Simulation summary

wz-AlN:Ca,Zr with 16.7% Ca and 16.7% Zr as percentages of all cation sites, (0001) film, equibiaxial strain +1%, one SQS realization, cell contents Al32Ca8Zr8N48 / r²SCAN+rVV10 (remark: the same calculation in HSE06 missed its lab check) / computed band gap (counting any defect levels): 1.87 eV
magnesia, O self-interstitial (O(i)), charge state +1, total spin 1/2, point group close to C2h / PBEsol on HSE06 geometries / net spin on all the Mg atoms: 0.01 electrons / net spin on all the O atoms: 0.99 electrons
Al(C2H5)Cl2(ads) → AlCl2(ads) + C2H5(ads) on RuAl(100) with Al termination / RPBE//rev-vdW-DF2 / activation barrier from the adsorbed reactant: 1.10 eV / energy of the transition state relative to the gas-phase reactant: -0.20 eV
Al/Ir-terminated IrAl(110) with adsorbed HCHO / optB88-vdW//rev-vdW-DF2 (remark: the same calculation in rev-vdW-DF2 missed its lab check) / adsorption energy (negative if bound): -1.34 eV / formation energy (against CH4(g), H2O(g) and H2(g)): 0.92 eV
gas-phase reaction WF6 + B(OH)(OSiH3)2 → W(OB(OSiH3)2)F5 + HF, second reactant: a molecular model of boron's hydroxyl; surface modeled: silica / PBE0-D3(BJ)//ωB97X-D3(BJ) (remark: not checked against measurements) / activation enthalpy at 298 K (from separated reactants, singlet path): 80.2 kJ/mol
amorphous AlOF (a-AlOF), reaction Al* + 3 F* + 2 HI(g) → Al vacancy + AlFI2(g) + 2 HF(g) at a top Al atom (originally bonded to 4 F and 2 O), with surface reconstruction, 1.39 nm² surface cell / HSE06-D3(BJ)//r²SCAN+rVV10 (remark: r2SCAN+rVV10 missed its lab check on which materials etch; one site of one small amorphous model) / overall reaction energy per atom removed: 5.68 eV
intermediate in the aqueous cleavage of the Ge-O bond of Ge(OH)3-OSiH3 (a cluster model of SiGe's oxide) by H2O2 (keeping its O-O bond), 3 further explicit waters, etchant at 1 mol/L, associative path; at this point: adduct / ωB97M-V/SMD//B3LYP-D4 / Ge-O Wiberg bond order (bond to the leaving group): 0.60 / intrinsic atomic orbital charge on the central Ge: 1.72 e / intrinsic atomic orbital charge on the leaving O: -1.01 e
threefold-coordinated Si atom (O_3≡Si•) near the interface of SiO2 on Si(001) (model 4), z = 3.8 Å into amorphous SiO2, with z = 0 at interface 1 / HISS (remark: one site in one model; one charge is only metastable; the same calculation in HSE06 missed its lab check) / transition level above valence band of Si (+1/0): 1.44 eV / transition level above valence band of Si (0/-1): 2.53 eV
amorphous Si3N4 with 4.3 NH2 and 4.3 NH per nm², reaction N-H* + HfCl4 → N-HfCl3* + HCl, 1.16 nm² cell / HSE06-D3(BJ)//r²SCAN+rVV10 (remark: not checked against measurements; its edge-sharing tetrahedra may be unusually reactive; one patch of a glass that a learned potential made; the slab has a lower form) / reaction energy (from the separated reactants to the adsorbed products): -1.51 eV / reaction energy (from the separated reactants to the separated products): -1.02 eV / desorption energy of the gaseous product: 0.49 eV
the gas-phase dissociation SeOBr → SeO + Br / ωB97M-V//ωB97X-D3(BJ) (remark: not checked against measurements) / bond dissociation energy at 0 K: 1.70 eV
the gas-phase dissociation BrNO⁺ → NO + Br⁺ / ωB97M-V//ωB97X-D3(BJ) (remark: not checked against measurements) / dissociation energy at 0 K: 2.89 eV
aqueous [Pb(HPO4)(H2O)3], distorted pyramidal, with the ion at the apex, singlet, ligand bound by 1 phosphoryl O, protonated at phosphoryl O; ligand, in any protonation state: phosphate / B3LYP-D4/C-PCM with no outer waters / bond length from Pb to the ligand's phosphoryl O: 2.314 Å / shortest bond length from Pb to water: 2.535 Å / longest bond length from Pb to water: 2.650 Å
monolayer ZrS2 on monolayer GaSe in antiparallel AbbA BaC stacking, stacking sequence read from the bottom up, capital letters denote anions, lattice-matched by strain / r²SCAN+rVV10 (remark: not checked against measurements) / interlayer spacing between the facing atomic planes: 3.221 Å / electrostatic potential step (vacuum above minus below): -50.7 mV / interlayer shear mode of rigid layers: 13.2 cm-1 / interlayer breathing mode of rigid layers: 31.2 cm-1 / electron transfer from the lower layer to the upper: 1.60 ×10¹² cm⁻²
wurtzite Al0.75Sc0.25N with 8.33% La on the cation sublattice, (0001) film with ε_xx = ε_yy = -1% in the film plane, one Al32Sc12La4N48 SQS supercell, all dipoles reversed together via the layered hexagonal structure / r²SCAN (remark: the same calculation in r2SCAN+rVV10 missed its lab check; real films switch at far lower fields) / intrinsic coercive field from the path's steepest slope (forward): 34.5 MV/cm / intrinsic coercive field from the path's steepest slope (backward): 32.9 MV/cm
NH3 overlayer on Rh(211), slab area 1.07 × 10⁻¹⁴ cm² per cell / rev-vdW-DF2 / mean adsorption energy per adsorbate (negative if bound) (0.9 per nm²): -1.21 eV / mean adsorption energy per adsorbate (negative if bound) (3.7 per nm²): -1.02 eV / mean adsorption energy per adsorbate (negative if bound) (5.6 per nm²): -0.85 eV / mean adsorption energy per adsorbate (negative if bound) (7.5 per nm²): -0.70 eV
self-trapped holes (a peroxide at charge +2) in amorphous In-Ga-Zn oxide (In:Ga:Zn = 1:1:4), on atoms within a few Å of an O site at the top of the valence band, originally bonded to Zn at 1.86 Å, Zn at 1.89 Å, In at 1.97 Å, Fermi level at the conduction band minimum, against the perfect film / r²SCAN (remark: a learned potential made the glass; not checked against measurements, and a related check on crystals missed; one site in one model; the holes would rather be in the valence band) / formation energy (charge +2): 3.68 eV
elementary step PH2* → PH* + H* on the Ni-terminated (100) surface of δ-Ni2Si (axes b < a < c) / RPBE//rev-vdW-DF2 / activation barrier from the adsorbed reactant: 0.53 eV
interstitial K in amorphous Si2N2O, charge state +1, averaged over cells / DD-PBE0 on r²SCAN geometries (remark: not checked against measurements; a learned potential made the glass; the guest binds to a flaw of the glass in some cells) / barrier to migrate 10 Å from its lowest site: 5.06 eV
gas-phase reaction Zr(nBu)Cl3 → ZrHCl3 + C4H8, C4H8: 1-butene / PBE0-D3(BJ) (remark: not checked against measurements) / reaction enthalpy at 298 K: 148.4 kJ/mol / reaction entropy at 298 K and 1 bar: 163 J/(mol K)
an O vacancy near the interface of Hf0.5Zr0.5O2/SiO2 on Si(001), 0.1 Å into the amorphous SiO2 from interface 3, the second interface of SiO2 with Hf0.5Zr0.5O2, at a site bonded to 2 Hf + 1 Zr / HSE (remark: one site in one model; this method missed its lab check) / isotropic Hf-177 hyperfine coupling of the atom with the most spin (charge state +1): 470.0 MHz
polar orthorhombic (Pca21) ZrO2 with La on 6.25% of the cation sites, Gd on 6.25% of the cation sites and compensating vacancies on 3.12% of the O sites, stress-free, one quasi-random Zr28La2Gd2O62 cell / r²SCAN+rVV10 (remark: not checked against measurements; the polar phase is strongly distorted) / lattice constant a: 5.269 Å / lattice constant b: 5.135 Å / lattice constant c: 5.170 Å
the gas-phase reaction Al(CH3)3 + cyclo[OSiH2OSiH2OSiH2] → Al(OSiH2OSiH2OSiH2CH3)(CH3)2, second reactant: a molecular model of a siloxane ring of three Si; surface modeled: silica / PBE0-D3(BJ)//ωB97X-D3(BJ) (remark: not checked against measurements) / activation enthalpy at 298 K (from separated reactants, singlet path): 14.3 kJ/mol
silicon, S at a substitutional site neighboring B at a substitutional site (S(Si)–B(Si)), charge state 0, C_3v symmetry / HSE06 at r²SCAN's lattice / mean distance from B to 3 Si neighbours (for the defect's B, 64-site cell, one k-point): 2.024 Å / mean distance from S to 3 Si neighbours (for the defect's S, 64-site cell, one k-point): 2.333 Å
polar orthorhombic (Pca21) Hf0.5Zr0.5O2 with La on 6.25% of the cation sites and compensating vacancies on 1.56% of the O sites, stress-free, one quasi-random Hf15Zr15La2O63 cell / DFT-LDA (remark: not checked against measurements) / lattice constant a: 5.225 Å / lattice constant b: 5.022 Å / lattice constant c: 5.058 Å
unsupported 6-cation-layer ZrO2 (001) slab cleaved from the tetragonal P42/nmc phase, 2 adsorbed HCl per face per 26 Å² surface unit cell, indices based on a 3.6 × 3.6 × 5.2 Å unit cell / LDA on r²SCAN+rVV10 geometries (remark: not checked against measurements; sensitive to the arrangement of H) / magnitude of the difference between its faces' vacuum levels: 0.00 eV
a-InGaO (In:Ga = 3:1), Ga atom (bonded to 4 O; 3.57 Å from the defect) at an O vacancy (charge +2; the missing O was bonded to 2 In and 1 Ga; nearest metals In at 2.4 Å, In at 2.5 Å, Ga at 3.0 Å, In at 3.2 Å and Ga at 3.4 Å) / r²SCAN (remark: not checked against measurements; a learned potential made the glass; without the cell's charged background, about 0.2 eV higher per unit of positive charge; with the core hole its sign may differ) / initial-state Ga 1s binding-energy shift (relative to its element's mean in the defect-free film): -0.16 eV / initial-state Ga 1s binding-energy shift (relative to the same atom without the defect): 0.03 eV
amorphous In-Zn oxide (In:Zn = 1:1), In atom (neighbours O at 2.14, 2.15, 2.21, 2.24, 2.28 and 2.31 Å; nearest metal Zn at 3.14 Å; 2.59 Å from the defect) at interstitial H (charge +1; as a hydroxyl; nearest metals Zn at 2.5 Å, In at 2.6 Å, In at 2.6 Å, Zn at 2.6 Å and Zn at 2.9 Å) / r²SCAN (remark: such values missed their lab check, which had only other elements; a learned potential made the glass; includes a lasting rearrangement of the glass; the sign means little, as η is near 1) / quadrupole coupling C_Q of ¹¹⁵In: 173 MHz / field-gradient asymmetry η: 0.93
amorphous 3:1:1 indium-gallium-zinc oxide, O atom (bonded to 2 In, 1 Ga and 1 Zn; 3.46 Å from the defect) at an O vacancy (charge 0; the missing O was bonded to 2 In and 2 Zn; nearest metals In at 1.7 Å, Zn at 2.1 Å, In at 2.2 Å, Zn at 2.6 Å and Ga at 3.2 Å) / HSE06 on r²SCAN geometries (remark: such values missed their lab check; a learned potential made the glass) / quadrupole coupling C_Q of ¹⁷O: -2.52 MHz
(010) surface of YF3, reaction Y(NMe2)2* + F* → Y vacancy + YF(NMe2)2(g) at a top Y atom (originally bonded to 8 F), periodic surface cell, 1.66 nm² in area / RPBE//r²SCAN+rVV10 (remark: not checked against measurements; a state may be metastable) / desorption energy of the etch product: 2.14 eV
ordered Hf0.5Zr0.5O2 (Pc), O-site vacancy neighboring a C atom occupying an O lattice site (V(O)–C(O)), polar orthorhombic phase, Hf and Zr in alternate (001) planes, charge +1, spin 1/2, on the O site with 2 Hf and 2 Zr at a mean 2.19 Å and the O site with 2 Hf and 2 Zr at a mean 2.19 Å, about C1 symmetry, nucleus: O with 2 Hf at 2.04 to 2.13 Å and 1 Zr at 2.14 Å, 2.84 Å from the atom with the most spin / r²SCAN on HSE06 geometries (remark: this charge is never the stable one) / quadrupole coupling eQVzz/h of ¹⁷O: 1.36 MHz / net spin on the atom (in its Voronoi cell): 0.040 electrons
nickel disilicide, B step (close-packed, with a triangular microfacet) on the (111) surface, fluorite structure, unreconstructed, terrace ending in a whole Si-Ni-Si layer, one layer high, from the vicinal (553) surface with terraces 14.3 Å wide, third lowest-energy edge termination in PBEsol at midway chemical potentials, whose least coordinated atom is Si with 4 neighbours, with 1 more Si atom per period than the crystal and its terraces would have, for the Si atom with 9 neighbours within 2.80 Å / GGA-PBEsol / outward displacement from the bulk site (normal to the vicinal surface): 0.29 Å / mean change in its bond lengths from the bulk: 2.3 %
F segregated at the Σ9 (221)[1-10] symmetric tilt grain boundary in fcc Cu, one solute per 0.77 nm² of boundary area / r²SCAN (remark: only its sign was checked against measurements) / Rice-Wang change in the work of separation per solute atom (negative if embrittling) (solute at its most stable site on either fracture surface): -1.99 eV / change in the work of separation per area (solute at its most stable site on either fracture surface): -0.42 J/m²